First-principles data

- Ta3Nb8 (C2/m), neutral Nb vacancy (next to 7 Nb and 1 Ta), 33-atom cell, Ta-rich: DFT-PBEsol formation energy 3.02 eV
- AlIn5P5Sb (P3m1, trigonal), neutral P-on-In antisite defect (P_In) (site 1 of 5), 48 atoms per supercell, pure elements as reference: DFT-r2SCAN formation energy 2.57 eV
- ordered LaPt2Ga0.5Al1.5 (P-4m2, tetragonal), neutral H in an interstitial position (H_i), 40 atoms per supercell, pure elements as reference: DFT-PBEsol formation energy -0.15 eV
- IrPTe (P213, cubic), neutral P-on-Ir antisite defect (P_Ir), 24 atoms per supercell, pure elements as reference: DFT-PBEsol formation energy 3.05 eV
- MgMnO8Se2 (I-4m2, tetragonal), neutral Mg-on-Se antisite defect (Mg_Se) (site 2 of 2), 36 atoms per supercell, pure elements as reference: r²SCAN+rVV10 (remark: doubtful: it includes the strain energy of another functional's geometry) formation energy -1.39 eV
- Ga7P3Sb4 (Cm, monoclinic), neutral Ga vacancy (V_Ga) (site 7 of 7), 42 atoms per supercell, pure elements as reference: DFT-PBEsol formation energy 1.13 eV
- CaCu6As2 (P4/mmm), neutral B interstitial, 36-atom cell, from the pure elements: DFT-HSE06 (remark: doubtful: it includes the strain energy of another functional's geometry) formation energy 2.04 eV
- AlInSe6Zn3 (R3, rhombohedral), neutral Zn vacancy (V_Zn), 33 atoms per supercell, pure elements as reference: DFT (LDA) formation energy 2.31 eV
- VNbW2O10 (P4mm), neutral W interstitial, 28-atom cell, from the pure elements: DFT-r2SCAN formation energy 3.29 eV
- ordered W0.875Mo0.125N (P2, monoclinic), neutral W vacancy (V_W) (site 3 of 4), 32 atoms per supercell, pure elements as reference: DFT-PBEsol formation energy -2.09 eV
- Sr5Cu2O8 (I4/mmm), neutral Sr vacancy (site 2 of 2), 45-atom cell, from the pure elements: r²SCAN+D4 formation energy 8.04 eV
- BaAg10Zn2 (P-1), neutral Zn vacancy, 26-atom cell, from the pure elements: SG4 (remark: doubtful: it includes the strain energy of another functional's geometry) formation energy 1.25 eV